compound  symmetry  method  volume [Å³ per atom]
F8TlV  Amm2, no. 38  DFT-r2SCAN  13.3